First-principles data

With HSE06+D3(BJ), we obtain for an extra oxygen atom in an interstitial position near the boundary between SiO2 (amorphous) and MoS2 (monolayer) (0.1 Å into the monolayer MoS2 from interface 1, bonded to 1 S at charge 0, bonded to 1 S at charge -2) (remark: one site in one model; one charge is only metastable; includes a wider rearrangement of the stack; not converged with the cell's size; a charge may be bound only by the small cell; this method missed its lab check) a vertical charge transition level (-2 → -1, at the charge--2 geometry) above the valence band edge of monolayer MoS2 of 2.16 eV, a reorganization energy in the final charge state, q = -2 → -1 of 0.24 eV and a mass-weighted displacement ΔQ between charge states -1 and -2 of 3.2 amu^½ Å.